DFT results

crystal; space group; case; functional; remark; result
single Pt atom adsorbed on monolayer WS2; -; unreacted adsorbed state; HSE06+D3(BJ)//r2SCAN+rVV10; the same calculation in r2SCAN+rVV10 missed its lab check; E_bind vs. free atom (> 0 if bound) 2.72 eV
CdTe; F-43m; inclusion of four hexagonally stacked layers on (111), both faces together, repeated every 61 Å; HSE06 on r2SCAN geometries; not checked against measurements; computed band gap of the perfect crystal 1.512 eV
a bilayer of WSSe (S-W-Se from the bottom) on WSSe (Se-W-S from the bottom) midway between AbA BcB and AbA CaC stacking; -; sites lettered from the bottom, anions in capitals, in an applied vertical field D/ε0, positive upward, atoms held fixed; rev-vdW-DF2; not checked against measurements; "total energy relative to the AbA BcB configuration in an applied out-of-plane field of -2 V/nm 17.52 meV per unit cell; total energy relative to the AbA BcB configuration in an applied out-of-plane field of -1 V/nm 17.17 meV per unit cell; total energy relative to the AbA BcB configuration in an applied out-of-plane field of -0.4 V/nm 16.96 meV per unit cell; total energy relative to the AbA BcB configuration in an applied out-of-plane field of 0 V/nm 16.81 meV per unit cell; total energy relative to the AbA BcB configuration in an applied out-of-plane field of 0.4 V/nm 16.66 meV per unit cell; total energy relative to the AbA BcB configuration in an applied out-of-plane field of 1 V/nm 16.44 meV per unit cell"
gaseous IrCl2⁺; -; quintet, cation of: iridium dichloride; PBE0-D3(BJ)//ωB97X-D3(BJ); the singlet is spin-contaminated, so the true gap may differ much; electronic energy of the S = 0 state relative to the S = 2 state 0.52 eV
wurtzite Al0.67Sc0.33N with Ga on 8.33% of the cation sites; -; (0001) film at +2% biaxial strain, one quasi-random Al28Sc16Ga4N48 cell, uniform polarization reversal through the layered hexagonal structure; DFT-LDA; -; P_sp (half the switching charge along c) 92.7 μC cm⁻²
gas-phase reaction HF + cyclo[OSiH2OSiH2OSiH2OSiH2] → HOSiH2OSiH2OSiH2OSiH2F; -; "second reactant: a molecular model of a siloxane ring of four Si; surface modeled: silica"; r2SCAN-D4//ωB97X-D3(BJ); not checked against measurements; Δ‡H at 298 K (singlet PES, referenced to separated reactants) 56.5 kJ/mol
gas-phase dissociation SiCl3(OtBu) → SiCl3 + OtBu; -; -; PBE0-D3(BJ)//ωB97X-D3(BJ); not checked against measurements; 0 K bond dissociation energy 4.81 eV
(110)-oriented rock-salt MgO/BeO superlattice; -; alternating 1 and 1 cation layers, zero stress, space group P21, pseudocubic axes with a ≤ b; DFT-LDA; "the same calculation in r2SCAN+rVV10 missed its lab check; the rock-salt cell is probably only metastable"; "frequency of the soft mode polarized along a 324 cm-1; soft-mode frequency (E ∥ b) 235 cm-1; polar soft-mode frequency ω_SM along c 419 cm-1; Δε_soft/ε_ion along a 0.16; soft-mode fraction of the ionic dielectric constant along b 0.12; relative weight of the soft mode in the phonon part of the permittivity (E ∥ c) 0.47"
(OH + H)/Si(100)-(2×1) (1 OH and 1 H per dimer, all OH on the same side of the row); -; "bis(ethylcyclopentadienyl)ruthenium adsorbed on a full inhibitor layer of (dimethylamino)trimethylsilane (bound by SiMe3(NMe2) + H* → SiC3H9* + C2H7N; 3.4 per nm²), slab cell with a surface area of 1.18 nm²"; r2SCAN+rVV10; crowded by its periodic images; "nearest-neighbour distance from the molecule's C to inhibitor H 2.66 Å; precursor Ru height above the top non-hydrogen atom of the undisturbed layer 2.9 Å"
dissociative electron attachment to gas-phase SiH3(NH2) yielding SiH2(NH2)⁻ + H; -; -; r2SCAN-D4//ωB97X-D3(BJ); not checked against measurements; minimum energy thermochemically required for the reaction at 0 K 2.83 eV
neutral N atom interacting with a neutral Br atom in vacuum; -; lowest state found, referenced to the free atoms; scalar-relativistic LDA; not checked against measurements; "interatomic potential at 1.5 Å -2.422 eV; interatomic potential at 1.6 Å -3.313 eV"
polar orthorhombic (Pca21) Hf0.5Zr0.5O2 with Ba on 6.25% of the cation sites and compensating vacancies on 3.12% of the O sites; -; stress-free, one quasi-random Hf15Zr15Ba2O62 cell; HSE06 hybrid DFT; not checked against measurements; "arithmetic mean of the Voigt and Reuss bulk moduli 178 GPa; shear modulus (Voigt–Reuss–Hill average) 94 GPa"
the reaction cyclo[CH(O)CHCHCHCH]* → CHCHCHCH(CH)O* on Mo(111); -; -; harmonic transition-state theory on RPBE//rev-vdW-DF2; -; "log10 of the rate constant of the forward reaction in s⁻¹ at 200 °C 1.7; log10 of the rate constant of the forward reaction in s⁻¹ at 300 °C 3.7; log10 of the rate constant of the forward reaction in s⁻¹ at 400 °C 5.1; log10(k_rev/s⁻¹) at 300 °C 4.4"
ruthenium (Ru); P63/mmc, #194; phosphorus interstitial, p(PH3) = p(H2) = 1 bar, assuming no compound formation; PBEsol on rescaled r2SCAN geometries; "not checked against measurements; the small cell strains the interstitial, raising its energy"; "log10 of the phosphorus solubility (atoms per host atom) at 100 °C -45.3; log10 of the phosphorus solubility (atoms per host atom) at 400 °C -25.0; log10 of the phosphorus solubility (atoms per host atom) at 800 °C -15.5"
cubic diamond (carbon); -; substitutional nickel dopant, total magnetic moment 3 μB for q = -1 and 2 μB for q = -2; HSE06 hybrid DFT; -; "ΔQ (-1/-2) 0.93 amu^½ Å; max. atomic displacement, -1/-2 0.10 Å"
cyclo[C(CHC)CCHCHCH]* + * → cyclo[C(CHC)CCCHCH]* + H* over Rh(211); -; -; rev-vdW-DF2; this method missed its lab check; transition-state energy relative to the adsorbed reactant 0.68 eV
amorphous Si3N4 film surface with NH2 and NH site densities of 4.3 and 4.3 nm⁻², respectively; -; "reaction N-H* + Ru(EtCp)2 → N-Ru(EtCp)* + EtCpH (Ru(EtCp)2 = bis(ethylcyclopentadienyl)ruthenium) at a full inhibitor layer of 1,2,4-triazole (bound by triazole + NH2* → C2H2N3* + NH3; 3.4 per nm²), less one molecule per cell,, 1.16 nm² slab cell, gas phase at 10 Pa"; transition-state theory on optB88-vdW//r2SCAN+rVV10; "not checked against measurements; its edge-sharing tetrahedra may be unusually reactive; one patch of a glass that a learned potential made; the slab has a lower form; with estimated vibrations"; "log₁₀ of the net reaction rate per surface site (s⁻¹) at 150 °C, side reactions ignored -22.4; log₁₀ of the net reaction rate per surface site (s⁻¹) at 250 °C, side reactions ignored -17.7; log₁₀ of the net reaction rate per surface site (s⁻¹) at 350 °C, side reactions ignored -15.0"
gaseous P(SiH3); -; name: (silyl)phosphorus; r2SCAN-D4//ωB97X-D3(BJ); not checked against measurements; "vertical IP 9.68 eV; adiabatic IP (cation undergoes rearrangement) 8.08 eV; EA_v 1.46 eV; adiabatic electron affinity E_ea 1.65 eV; anion VDE 1.75 eV"
neutral Lu atom interacting with a neutral Tl atom in vacuum; -; lowest unrestricted SCF solution located; scalar-relativistic Hartree-Fock; unlike r2SCAN's; "2M_S at R = 1 Å 4; 2M_S at R = 1.1 Å 4; 2M_S at R = 1.6 Å 4"
amorphous mixed oxide of indium, gallium and zinc in the atomic proportions 2:1:2; -; "In atom (bonded to 5 O; to 6 O without the defect; 2.37 Å from the defect) at an O vacancy (charge +2; the missing O was bonded to 2 In, 1 Ga and 1 Zn; nearest metals Zn at 1.9 Å, Ga at 2.0 Å, In at 2.4 Å, In at 2.6 Å and Ga at 3.3 Å)"; r2SCAN meta-GGA; "such values missed their lab check, which had only other elements; a learned potential made the glass"; "quadrupole coupling constant C_Q of ¹¹⁵In 309 MHz; quadrupolar asymmetry parameter η_Q 0.11"
gas-phase dissociative electron attachment e⁻ + MoMeCl → MoCl + CH3⁻; -; -; CCSD(T)//ωB97X-D3(BJ); not checked against measurements; minimum energy thermochemically required for the reaction at 0 K 2.26 eV
ZnF2(110); -; reaction Zn* + 2 F* + 2 Si(CH3)3(OCH3)(g) → Zn vacancy + Zn(OCH3)2(g) + 2 SiF(CH3)3(g) at a top Zn atom (originally bonded to 5 F), 1.65 nm² cell; rev-vdW-DF2//r2SCAN+rVV10; r2SCAN+rVV10 missed its lab check on which materials etch; overall reaction energy per removed atom 2.80 eV
hydroxylated (001) surface of monoclinic HfO2 with 7.6 bridging OH groups per nm²; -; band of the symmetric Si-C stretch of CH3 bonded to Si (one mode per cell) at the reacting site after the step O-H* + SiMe3(NMe2) → O-SiMe3* + HNMe2, A_cell = 1.1 nm²; rev-vdW-DF2; the product may have lower forms; average length of the stretching bonds 1.879 Å
Si0.5Ge0.5(100)-(2×1), with one H on each dimer atom; -; band of the bend of SiH bonded to two Ge and Si (2 modes per cell) at the reacting site after the step Si-H* + Hf(NMe2)4 → Si-Hf(NMe2)3* + HNMe2, 1.2 nm² cell; DFT (PBEsol); "not checked against measurements; one random arrangement of the alloy; the product may have lower forms"; I_IR per cell (E ⊥ surface) 0.0 km/mol